{"formula": "La3Ag2Au4", "sg": "C2/m, monoclinic", "xc": "r2SCAN", "field gradient Vzz (Ag) [×10²¹ V/m²]": 13.2, "field gradient's asymmetry (Ag)": 0.14}
{"formula": "Sr2La2CoW2O12", "sg": "R-3m", "xc": "r²SCAN+U", "field gradient Vzz (Sr) [×10²¹ V/m²]": -1.07, "field gradient's asymmetry (Sr)": 0.00, "quadrupole coupling size (Sr) [MHz]": 7.90, "highest NQR line (Sr) [MHz]": 1.32, "field gradient Vzz (La) [×10²¹ V/m²]": -8.24, "field gradient's asymmetry (La)": 0.00}
{"formula": "Ag2ZrSe2S", "sg": "C2/m, monoclinic", "xc": "r2SCAN", "field gradient Vzz (Zr) [×10²¹ V/m²]": 4.54, "field gradient's asymmetry (Zr)": 0.66, "quadrupole coupling size (Zr) [MHz]": 19.3, "highest NQR line (Zr) [MHz]": 5.41, "field gradient Vzz (S) [×10²¹ V/m²]": 4.71, "field gradient's asymmetry (S)": 0.21}
{"formula": "Cm2PoS2", "sg": "P-3m1, trigonal", "xc": "r²SCAN+rVV10", "field gradient Vzz (Po) [×10²¹ V/m²]": 0.95, "field gradient's asymmetry (Po)": 0.00, "field gradient Vzz (S) [×10²¹ V/m²]": -0.91, "field gradient's asymmetry (S)": 0.00, "quadrupole coupling size (S) [MHz]": 1.52, "highest NQR line (S) [MHz]": 0.762}
{"formula": "Sr2BiF8", "sg": "Immm, orthorhombic", "xc": "r2SCAN", "field gradient Vzz (Sr) [×10²¹ V/m²]": -8.24, "field gradient's asymmetry (Sr)": 0.45, "quadrupole coupling size (Sr) [MHz]": 60.8, "highest NQR line (Sr) [MHz]": 9.95, "field gradient Vzz (Bi) [×10²¹ V/m²]": 27.2, "field gradient's asymmetry (Bi)": 0.64}
{"formula": "Y2AgAu3Ga4", "sg": "P-4m2, tetragonal", "xc": "r2SCAN", "field gradient Vzz (Y) [×10²¹ V/m²]": 3.75, "field gradient's asymmetry (Y)": 0.08, "field gradient Vzz (Ag) [×10²¹ V/m²]": -1.42, "field gradient's asymmetry (Ag)": 0.00}
{"formula": "GeTe", "sg": "Pnma, orthorhombic", "xc": "r²SCAN+rVV10", "field gradient Vzz (Ge) [×10²¹ V/m²]": -5.32, "field gradient's asymmetry (Ge)": 0.12, "quadrupole coupling size (Ge) [MHz]": 25.2, "highest NQR line (Ge) [MHz]": 4.20, "field gradient Vzz (Te) [×10²¹ V/m²]": -14.9, "field gradient's asymmetry (Te)": 0.03}
{"formula": "C2H4ClF6OSb", "sg": "P21/c", "xc": "r²SCAN+rVV10", "field gradient Vzz (Sb) [×10²¹ V/m²]": -2.35, "field gradient's asymmetry (Sb)": 0.93, "quadrupole coupling size (Sb) [MHz]": 30.9, "highest NQR line (Sb) [MHz]": 8.25, "field gradient Vzz (O) [×10²¹ V/m²]": 12.4, "field gradient's asymmetry (O)": 0.48}
{"formula": "Fe3Pt4Ag", "sg": "P4/mmm", "xc": "r2SCAN", "field gradient Vzz (Ag) [×10²¹ V/m²]": -1.99, "field gradient's asymmetry (Ag)": 0.00}
{"formula": "Ti4CuSnN2", "sg": "P-6m2", "xc": "r2SCAN", "field gradient Vzz (N) [×10²¹ V/m²]": -0.16, "field gradient's asymmetry (N)": 0.00, "quadrupole coupling size (N) [MHz]": 0.077, "highest NQR line (N) [MHz]": 0.058}
{"formula": "Bi2NiO6", "sg": "Pnnm", "xc": "r²SCAN+U", "field gradient Vzz (Bi) [×10²¹ V/m²]": 15.1, "field gradient's asymmetry (Bi)": 0.29, "quadrupole coupling size (Bi) [MHz]": 154, "highest NQR line (Bi) [MHz]": 25.4, "field gradient Vzz (Ni) [×10²¹ V/m²]": -2.04, "field gradient's asymmetry (Ni)": 0.51}
{"formula": "CaRh2P2", "sg": "P-3m1, trigonal", "xc": "r2SCAN", "field gradient Vzz (P) [×10²¹ V/m²]": -0.54, "field gradient's asymmetry (P)": 0.00}
{"formula": "Sc6PdIn5", "sg": "Cmmm, orthorhombic", "xc": "r2SCAN", "field gradient Vzz (Pd) [×10²¹ V/m²]": 0.78, "field gradient's asymmetry (Pd)": 0.16, "quadrupole coupling size (Pd) [MHz]": 12.5, "highest NQR line (Pd) [MHz]": 3.73}
{"formula": "La2Pt6GaSi", "sg": "Pmmn, orthorhombic", "xc": "r2SCAN", "field gradient Vzz (La) [×10²¹ V/m²]": 1.33, "field gradient's asymmetry (La)": 0.53, "quadrupole coupling size (La) [MHz]": 6.64, "highest NQR line (La) [MHz]": 1.38, "field gradient Vzz (Ga) [×10²¹ V/m²]": -6.38, "field gradient's asymmetry (Ga)": 0.10}
{"formula": "ilmenite-type TlSbO3", "xc": "r²SCAN+rVV10", "field gradient Vzz (O) [×10²¹ V/m²]": -8.93, "field gradient's asymmetry (O)": 0.77, "quadrupole coupling size (O) [MHz]": 5.53, "highest NQR line (O) [MHz]": 1.52}
{"formula": "VRhPt2", "sg": "Ama2, orthorhombic", "xc": "r2SCAN", "field gradient Vzz (V) [×10²¹ V/m²]": -1.34, "field gradient's asymmetry (V)": 0.23, "quadrupole coupling size (V) [MHz]": 1.68, "highest NQR line (V) [MHz]": 0.358, "field gradient Vzz (Rh) [×10²¹ V/m²]": 2.93, "field gradient's asymmetry (Rh)": 0.28}
{"formula": "NpZrS4", "sg": "C2/m, monoclinic", "xc": "r²SCAN+rVV10", "field gradient Vzz (Zr) [×10²¹ V/m²]": -3.16, "field gradient's asymmetry (Zr)": 0.91, "quadrupole coupling size (Zr) [MHz]": 13.5, "highest NQR line (Zr) [MHz]": 3.61}
{"formula": "ZrFeGe3", "sg": "Pbcm, orthorhombic", "xc": "r2SCAN", "field gradient Vzz (Zr) [×10²¹ V/m²]": 2.30, "field gradient's asymmetry (Zr)": 0.98, "quadrupole coupling size (Zr) [MHz]": 9.78, "highest NQR line (Zr) [MHz]": 2.60, "field gradient Vzz (Fe) [×10²¹ V/m²]": 3.34, "field gradient's asymmetry (Fe)": 0.88}
{"formula": "ZnZr4S8", "sg": "R-3m, rhombohedral", "xc": "r2SCAN", "field gradient Vzz (Zn) [×10²¹ V/m²]": 0.24, "field gradient's asymmetry (Zn)": 0.00, "quadrupole coupling size (Zn) [MHz]": 0.694, "highest NQR line (Zn) [MHz]": 0.208}
{"formula": "C10H15As5Cu2FeI2", "sg": "P-1, triclinic", "xc": "r²SCAN+rVV10", "field gradient Vzz (Fe) [×10²¹ V/m²]": 4.08, "field gradient's asymmetry (Fe)": 0.04}
{"formula": "TmCo6Ge6", "sg": "P6/mmm, hexagonal", "xc": "r2SCAN", "field gradient Vzz (Co) [×10²¹ V/m²]": -1.99, "field gradient's asymmetry (Co)": 0.33, "quadrupole coupling size (Co) [MHz]": 20.2, "highest NQR line (Co) [MHz]": 4.27}
{"formula": "TiTa2Nb5", "sg": "I4/mmm, tetragonal", "xc": "r2SCAN", "field gradient Vzz (Ti) [×10²¹ V/m²]": -0.11, "field gradient's asymmetry (Ti)": 0.00, "quadrupole coupling size (Ti) [MHz]": 0.657, "highest NQR line (Ti) [MHz]": 0.141, "field gradient Vzz (Ta) [×10²¹ V/m²]": 1.02, "field gradient's asymmetry (Ta)": 0.00}
{"formula": "ordered K0.5Na0.5LiSO4", "sg": "P212121, orthorhombic", "xc": "r2SCAN", "field gradient Vzz (K) [×10²¹ V/m²]": 1.21, "field gradient's asymmetry (K)": 0.89, "quadrupole coupling size (K) [MHz]": 1.76, "highest NQR line (K) [MHz]": 0.992, "field gradient Vzz (Na) [×10²¹ V/m²]": 0.79, "field gradient's asymmetry (Na)": 0.98}
{"formula": "MgPdSi", "sg": "P21/c", "xc": "r2SCAN", "field gradient Vzz (Mg) [×10²¹ V/m²]": -0.36, "field gradient's asymmetry (Mg)": 0.03, "quadrupole coupling size (Mg) [MHz]": 1.75, "highest NQR line (Mg) [MHz]": 0.526, "field gradient Vzz (Pd) [×10²¹ V/m²]": 2.18, "field gradient's asymmetry (Pd)": 0.82}